At the Boltzmann equation in r2SCAN+rVV10 level, ordered Mg₀.₂Cd₀.₈S (I4̄, no. 82) shows a relative coherence contribution to the lattice thermal conductivity at 300 K (BTE, r2SCAN) of 1.43 %, a lattice thermal conductivity anisotropy κ_max/κ_min at 300 K (dispersion-corrected r2SCAN) of 1.3, a lowest directional κ_L at 300 K (r2SCAN+vdW) of 5.81 W m⁻¹ K⁻¹, an average frequency-normalised phonon broadening at 300 K from r2SCAN including dispersion interactions of 1.2 % and an orientation-averaged phonon thermal conductivity at 300 K from r²SCAN Boltzmann transport calculations of 6.81 W m⁻¹ K⁻¹.

At the r2SCAN+rVV10 level, the (001) surface of GeIr2S3 (P21) shows a specific surface energy of 1.55 J/m2.

According to r2SCAN, TiWO5 (Cm) has a formation energy from the elements of -2.65 eV atom⁻¹.

At the r2SCAN level, CuCdGaS3 (Cm) shows a r2SCAN phonon thermal conductivity in the a direction at 300 K from Boltzmann transport theory of 5.70 W m⁻¹ K⁻¹, a b-axis κ_l at T = 300 K obtained by solving the BTE with the r²SCAN functional of 7.25 W m⁻¹ K⁻¹, a c-axis phonon thermal conductivity κ_ph at T = 300 K (Boltzmann transport equation, r²SCAN meta-GGA) of 5.45 W m⁻¹ K⁻¹, a mean free path above which phonons carry half of the heat at 300 K (Boltzmann transport, r²SCAN) of 121.7 nm, a directionally averaged lattice thermal conductivity κ_l at 300 K for a monoisotopic composition (Peierls–Boltzmann equation, r2SCAN) of 6.33 W m⁻¹ K⁻¹ and a proportion of heat-carrying phonon scattering due to four-phonon interactions in an r2SCAN BTE calculation at 300 K of 18.5 %.

According to Boltzmann equation in PET-OMat, on a structure that the potential relaxed and DFT didn't, Ni₇O₁₀ (P2/m, no. 10) (temperature: 300) has an off-diagonal fraction κ_OD/κ_L at 300 K (phonon Boltzmann transport, MLFF) of 3.76 %, a MLIP-BTE ratio of four-phonon to total scattering for heat-conducting modes at T = 300 K of 3.5 %, a thermal-conductivity-weighted median phonon mean free path at 300 K from the BTE with a machine-learning interatomic potential of 32.9 nm, a κ_ph(300 K) along a from Boltzmann transport with a machine-learned force field of 7.65 W m⁻¹ K⁻¹, a bb component of the lattice thermal conductivity tensor at 300 K (BTE with MLIP force constants) of 25.56 W m⁻¹ K⁻¹ and a lattice contribution to the c-axis thermal conductivity at 300 K from Boltzmann transport theory with a machine learning potential (MLP) of 6.98 W m⁻¹ K⁻¹.

According to r2SCAN+rVV10, Sr₇Ge₅N₄ (001) (P2₁/m, no. 11) has a specific surface energy of 0.95 J/m2.

According to r2SCAN, LiBaYMg₂Ag₂Sb₄ (P2₁/m, no. 11) has a volume of 26.7 Å3/atom.

At the r2SCAN level, Zr₃AlN (Cmcm, no. 63) shows a net spin moment of 0.00 μB per atom.

At the r2SCAN level, Rb₂BaPb₂UO₉ (101̄0) (P3̄c1, no. 165) shows a specific surface energy of 0.73 J/m2.

According to r2SCAN, RbB₂AsO₆ (120) (Pna2₁, no. 33) (remark: perhaps lowered by a distortion) has a specific surface energy of 0.47 J/m2.

At the r2SCAN+rVV10 level, SrBi₂O₆ (21̄1̄1) (P3̄1m, no. 162) shows a specific surface energy of 0.97 J/m2.

At the r2SCAN level, Ruddlesden-Popper dibarium stannate (I4/mmm, no. 139) shows a shear modulus μ of 56 GPa and an elastic modulus of 144 GPa.

According to r2SCAN, RuOs3Si4 (R3) has a calculated E_g (direct) of 0.56 eV.

According to r2SCAN+rVV10, ordered Cd₀.₃₇₅Zn₀.₆₂₅Br₂ (P2₁/m, no. 11) has a net spin moment of 0.00 μB per atom.

According to r2SCAN+rVV10, Li₇N₂H (R3̄m, no. 166) has a bulk modulus B_0 of 41 GPa.

According to Boltzmann equation in PET-MAD, on a structure that the potential relaxed and DFT didn't, HgBeSe₂ (I4̄2d, no. 122) (temperature: 300) has a MLIP-BTE ⟨κ_lat⟩ at 300 K of 1.27 W m⁻¹ K⁻¹, an average isotopically pure lattice thermal conductivity at 300 K (BTE, machine-learning potential) of 1.27 W m⁻¹ K⁻¹, a mode-averaged relative phonon linewidth ⟨Γ/ω⟩ (MLFF + BTE, 300 K) of 3.42 %, an off-diagonal fraction κ_OD/κ_L at 300 K (phonon Boltzmann transport, MLFF) of 9.82 %, a MLIP-BTE ratio of four-phonon to total scattering for heat-conducting modes at T = 300 K of 20.1 % and a thermal-conductivity-weighted median phonon mean free path at 300 K from the BTE with a machine-learning interatomic potential of 32.0 nm.

According to r2SCAN, AlF3 (P6322) (temperature: 300) has a r2SCAN-BTE phonon thermal conductivity at 300 K, maximised over all directions of 32.05 W m⁻¹ K⁻¹, a directionally averaged lattice thermal conductivity κ_l at 300 K for a monoisotopic composition (Peierls–Boltzmann equation, r2SCAN) of 23.83 W m⁻¹ K⁻¹, a proportion of heat-carrying phonon scattering due to four-phonon interactions in an r2SCAN BTE calculation at 300 K of 4.3 %, a mean free path above which phonons carry half of the heat at 300 K (Boltzmann transport, r²SCAN) of 40.3 nm, a r2SCAN phonon thermal conductivity in the a direction at 300 K from Boltzmann transport theory of 19.72 W m⁻¹ K⁻¹ and a b-axis κ_l at T = 300 K obtained by solving the BTE with the r²SCAN functional of 19.72 W m⁻¹ K⁻¹. Experimentally, AlF3 (phase not stated) has a thermal conductivity of 0.31 W/(m K) (cross-plane, 0.194-0.544 um film on sapphire).

According to r2SCAN+U, Sr₃Ni₂O₅ (Immm, no. 71) has a formation energy from the elements of -2.23 eV atom⁻¹.

According to r2SCAN, CaHfGe₂S₆ (R3, no. 146) has a calculated energy gap of 1.79 eV.

At the r2SCAN level, RbCdAsTe₃ (Pmn2₁, no. 31) shows a density ρ of 4.55 g/cm^3, a decomposition energy (negative if stable) of 35 meV per atom and an atomization energy per atom of 2.44 eV atom⁻¹.

At the an optimally tuned hybrid (PBE-based, with a spin-orbit correction) level, SnP₂O₇ (stannic pyrophosphate) (P6₃/m, no. 176) shows a calculated E_g^dir − E_g (optimally tuned hybrid) of 0.00 eV.

According to r2SCAN+rVV10, the (100) surface of KMoOCl2F3 (P-1) has a specific surface energy of 0.18 J/m2.

At the r2SCAN level, Sc4As3S (Cmmm) shows a bulk modulus B_0 of 95 GPa.

At the r2SCAN level, LiAl₃ (112) (I4/mmm, no. 139) shows a specific surface energy of 0.70 J/m2.

At the r2SCAN level, calcite-type AlBO3 (R-3c) (temperature: 300) shows a r2SCAN-BTE phonon thermal conductivity at 300 K, maximised over all directions of 46.06 W m⁻¹ K⁻¹, a directionally averaged lattice thermal conductivity κ_l at 300 K for a monoisotopic composition (Peierls–Boltzmann equation, r2SCAN) of 45.72 W m⁻¹ K⁻¹, a proportion of heat-carrying phonon scattering due to four-phonon interactions in an r2SCAN BTE calculation at 300 K of 3.4 %, a mean free path above which phonons carry half of the heat at 300 K (Boltzmann transport, r²SCAN) of 36.8 nm, a r2SCAN phonon thermal conductivity in the a direction at 300 K from Boltzmann transport theory of 46.06 W m⁻¹ K⁻¹ and a b-axis κ_l at T = 300 K obtained by solving the BTE with the r²SCAN functional of 46.06 W m⁻¹ K⁻¹.

According to r2SCAN+DMFT at 600 K with no U on the anions, paramagnetic, at long wavelengths, CrVO₃ (R3c, no. 161) (double counting: following, bands: r2scan, kelvin: 600, wavelength: 633) has a zero-frequency electronic refractive index n(0) within DMFT of 3.33.

At the HSE06 level, BeGe₄O₉ (Pm, no. 6) shows a calculated energy gap of 4.18 eV.

At the r2SCAN+U, at 300 K with vibrations level, FeSbO₄ (iron(III) antimonate) (Cmmm, no. 65) shows a vibrationally corrected r²SCAN+U equilibrium volume at 300 K of 11.22 Å3/atom.

According to HSEsol, Ba₃SnS (Pnma, no. 62) has a volume of 40.5 Å3/atom.

At the r2SCAN level, K₃BaYZrSb₄ (P1, no. 1) shows a formation energy from the elements of -0.86 eV atom⁻¹.

According to Boltzmann equation in the hybrid HSE06, Be2AlPN4 (I-42m) (temperature: 300) has an orientation-averaged phonon thermal conductivity at 300 K calculated with the HSE06 hybrid functional of 136.0 W m⁻¹ K⁻¹, a lowest directional lattice thermal conductivity at 300 K from the Boltzmann transport equation with HSE06 of 111.95 W m⁻¹ K⁻¹, a ratio of maximum to minimum directional lattice thermal conductivity at 300 K from the Boltzmann transport equation with HSE06 of 1.32, a mean frequency-normalised phonon linewidth at 300 K from HSE06 Boltzmann transport of 0.19 % and a wave-like tunneling fraction of κ_L at 300 K from the Boltzmann transport equation with HSE06 of 0.13 %.

At the r2SCAN level, Cs₅ScWO₄(BO₃)₂ (101) (P2₁, no. 4) shows a specific surface energy of 0.25 J/m2.